Crystal; Symmetry; Functional; Result
BaBe2VF8; R-3, rhombohedral; r²SCAN+U; "Be–F nearest-neighbor distance 1.54 Å; V–F nearest-neighbor distance 2.09 Å; Ba–F nearest-neighbor distance 2.83 Å"
CsRbBi2O4; C2, monoclinic; DFT-r2SCAN; r²SCAN bandgap excluding SOC 2.62 eV